| formula | case | method | remark | ¹⁴N isotropic hyperfine coupling constant [MHz] | ¹⁴N anisotropic hyperfine constant b (A∥ = a + 2b) [MHz] |
|---|---|---|---|---|---|
| AlN | complex of hafnium incorporated on the aluminum sublattice and magnesium incorporated on the aluminum sublattice, charge -1, spin 1/2, about Cs symmetry, nucleus: N with 4 Al at 1.87 to 1.90 Å, 3.55 Å from the atom with the most spin | r2SCAN on HSE06 geometries | in a test radical the isotropic part was over 25% off the all-electron value | 28.5 | 1.67 |